cubic YbPdCu4 (F-43m, #216), Pt dopant on a Cu site, 1 in 16; r²SCAN+rVV10; substitution energy: -1.0 eV
trigonal Ni2AgIn (P-3m1, #164), Ge dopant on an In site (6-fold site), 1 in 9; HSE (remark: doubtful: it includes the strain energy of another functional's geometry); substitution energy: -0.4 eV
monoclinic Sr4PSe2 (P2_1/m, #11), C dopant on a P site, 1 in 4; GGA-PBEsol; substitution energy: 4.3 eV
Zr2GaSb3 (P-4m2), Zn substituting for Ga, 1 in 4; PET-MAD-S 1.6 (machine-learned potential); substitution energy: 0.3 eV
orthorhombic InGaSb2 (Pmc2_1, #26), Sn dopant on an In site, 1 in 8; HSE (remark: doubtful: it includes the strain energy of another functional's geometry); substitution energy: 1.2 eV
full-Heusler Co2FeAl, Ge dopant on an Al site, 1 in 8; SevenNet-l3i5 (machine-learned potential); substitution energy: 0.8 eV
hexagonal CaZnGe (P6_3/mmc, #194), Cu dopant on a Zn site, 1 in 8; r²SCAN; substitution energy: 0.2 eV
tetragonal ZrVRh6 (P4/mmm, #123), W dopant on a vanadium site, 1 in 4; r²SCAN+SOC; substitution energy: 0.4 eV
cubic Fe15Ni (Pm-3m, #221), Co dopant on a Fe site (site 4 of 4), 1 in 30; r²SCAN; substitution energy: -0.4 eV
cubic LiTiIrSi (F-43m, #216), Mg dopant on a Li site, 1 in 16; HSE (remark: doubtful: it includes the strain energy of another functional's geometry); substitution energy: 2.3 eV
La4Pt3Ag (Pmm2), Pb substituting for Ag, 1 in 4; HSE; substitution energy: -0.6 eV
hexagonal Mn2Ge (P6_3/mmc, #194), Ga dopant on a Mn site (11-fold site), 1 in 24; r²SCAN+rVV10 (remark: doubtful: it includes the strain energy of another functional's geometry); substitution energy: 1.1 eV
Heusler TiCo2Al, Mo dopant on a Co site, 1 in 16; GGA-PBEsol; substitution energy: 1.4 eV
rhombohedral Sc2C3N6 (R-3c, #167), Ge dopant on a C site, 1 in 12; SevenNet-l3i5+D3(BJ) (machine-learned potential); substitution energy: 2.5 eV
HfNi2Si2 (I4/mmm), Cd substituting for Ni, 1 in 10; r²SCAN+rVV10; substitution energy: 2.9 eV
orthorhombic MgSc2In (Cmcm, #63), Cd dopant on an In site, 1 in 12; GGA-PBEsol; substitution energy: 0.6 eV